Simulation summary

Q: What does rigid-ion Morse (force field) give for ZrGeO$_4$ (space group P4/nbm, tetragonal)?
A: The compression modulus is 262 GPa.
Measurements on ZrGeO4 (I41/a) find a bulk modulus of 238 GPa.